First-principles data

Compound	Functional	Remark	Relative stability of substitutional Cu (energy above the lowest-energy Cu state there) [eV]	Energy difference between the substitutional Cu–vacancy pair on Al sites and the most stable state of Cu there [eV]	Interstitial or interstitialcy Cu defect energy, with the most stable Cu state there as zero [eV]
Cu transport along the Σ5 (001) twist grain boundary in fcc Al	RPBE	the same calculation in r2SCAN missed its lab check	0.00	0.36	0.33